{"formula": "GeBi2Te4", "case": "substitutional Br on the Te site (3-fold site) in a sheet, 1 in 16", "xc": "LDA", "remark": "doubtful: it includes the strain energy of another functional's geometry", "ΔE_sub [eV]": -0.37}
{"formula": "Fe2CoNiB4", "sg": "Pm", "case": "Mo substituting for Fe (site 1 of 2), 1 in 8", "xc": "r²SCAN", "remark": "doubtful: it includes the strain energy of another functional's geometry", "ΔE_sub [eV]": 0.31}
{"formula": "NbSiAs", "sg": "P4/nmm", "case": "substitutional Cu on the Si site, 1 in 8", "xc": "PBE", "ΔE_sub [eV]": 0.97}
{"formula": "ScAlCl6", "sg": "R-3", "case": "substitutional Ti on the Al site, 1 in 4", "xc": "PET-OMat-S (machine-learned potential)", "ΔE_sub [eV]": -0.46}
{"formula": "ordered Ge0.4Si0.6", "sg": "P-1", "case": "substitutional Al on the Si site (next to 3 Ge and 1 Si), 1 in 18", "xc": "r²SCAN", "remark": "doubtful: it includes the strain energy of another functional's geometry", "ΔE_sub [eV]": 0.43}
{"formula": "TiTaSi2", "sg": "Immm", "case": "substitutional Zr on the Ti site, 1 in 8", "xc": "PBEsol", "ΔE_sub [eV]": 0.24}
{"formula": "SbVSe4", "sg": "P-6m2", "case": "substitutional Sn on the vanadium site, under +2% of biaxial strain in the (0001) plane (on the ordered crystal's own axes), 1 in 4", "xc": "PET-OMat-S (machine-learned potential)", "remark": "doubtful: it includes the strain energy of another functional's geometry", "ΔE_sub [eV]": 1.99}
{"formula": "Co2FeSi", "sg": "Fm-3m", "case": "substitutional Ni on the Fe site, 1 in 8", "xc": "MACE-MPA-0 (machine-learned potential)", "ΔE_sub [eV]": 0.22}
{"formula": "FeB-type LaSi", "case": "substitutional Al on the Si site, 1 in 16", "xc": "PBEsol", "ΔE_sub [eV]": 0.79}
{"formula": "ordered Sn0.5Ge1.5SiN4", "sg": "Pm", "case": "substitutional Sb on the Si site (site 1 of 2), 1 in 4", "xc": "rSCAN", "remark": "doubtful: it includes the strain energy of another functional's geometry", "ΔE_sub [eV]": 5.24}
{"formula": "TiSi2TaC4", "sg": "P3m1", "case": "substitutional Pb on the Ti site, 1 in 4", "xc": "r²SCAN", "remark": "doubtful: it includes the strain energy of another functional's geometry", "ΔE_sub [eV]": 4.75}
{"formula": "NaLiNb2O6", "sg": "R3", "case": "F substituting for O (3-fold site), 1 in 24", "xc": "r²SCAN", "remark": "doubtful: it includes the strain energy of another functional's geometry", "ΔE_sub [eV]": 0.12}
{"formula": "B1 ZnO", "case": "substitutional S on the O site, 1 in 16", "xc": "PBE", "ΔE_sub [eV]": 2.57}
{"formula": "NbWSe4", "sg": "P-6m2", "case": "substitutional Bi on the W site, 1 in 4", "xc": "PET-OMAD-S (machine-learned potential)", "remark": "doubtful: it includes the strain energy of another functional's geometry", "ΔE_sub [eV]": 4.03}
{"formula": "As3P", "sg": "R-3m", "case": "substitutional Si on the P site, 1 in 8", "xc": "PBEsol", "ΔE_sub [eV]": 0.02}
{"formula": "Cs2LiInCl4", "sg": "P4mm", "case": "substitutional Te on the Cl site (next to 1 Li), 1 in 16", "xc": "PBE+D3", "remark": "doubtful: it includes the strain energy of another functional's geometry", "ΔE_sub [eV]": 3.83}
{"formula": "Ge5Si", "sg": "P3m1", "case": "substitutional P on the Si site, 1 in 4", "xc": "PBEsol", "ΔE_sub [eV]": 0.35}
{"formula": "TaTi3Si4", "sg": "Pmmm", "case": "substitutional Sb on the Si site (site 2 of 2), 1 in 16", "xc": "PET-MAD-S 1.6 (machine-learned potential)", "ΔE_sub [eV]": 0.92}
{"formula": "ordered Sc0.6In0.4N", "sg": "R-3m", "case": "substitutional Cd on the In site, 1 in 6", "xc": "PBE", "remark": "doubtful: it includes the strain energy of another functional's geometry", "ΔE_sub [eV]": 1.51}
{"formula": "Ge2SiC", "sg": "P3m1", "case": "substitutional Al on the Si site, 1 in 9", "xc": "PW91", "remark": "doubtful: it includes the strain energy of another functional's geometry", "ΔE_sub [eV]": 0.13}
{"formula": "Ag2S", "sg": "Cmcm", "case": "substitutional N on the S site, 1 in 8", "xc": "SCAN", "remark": "doubtful: it includes the strain energy of another functional's geometry", "ΔE_sub [eV]": 3.24}
{"formula": "GaAlN2", "sg": "Cm", "case": "C substituting for N (site 2 of 6), 1 in 12", "xc": "r2SCAN+D3(BJ)", "remark": "doubtful: it includes the strain energy of another functional's geometry", "ΔE_sub [eV]": 4.28}
{"formula": "Pb5SeTe4", "sg": "Fmmm", "case": "Ag substituting for Pb (next to 4 Se and 2 Te), 1 in 15", "xc": "PBE", "ΔE_sub [eV]": 1.48}
{"formula": "ordered Ta0.5Nb0.5Al3", "sg": "Cmmm", "case": "substitutional Zr on the Nb site, under -0.75% of biaxial strain in the (010) plane ({001} on the underlying tetragonal axes), 1 in 4", "xc": "PBEsol", "ΔE_sub [eV]": -0.09}